Sc2Ni2Zn (space group Immm, #71), (010) face, 10.2 Å thick; HSE06; calculated VBM–CBM gap: 0.0 eV
Mg2Zn3Te5 (space group I-4m2), (100) surface, 4.4 Å film; HSE12; calculated VBM–CBM gap: 3.5 eV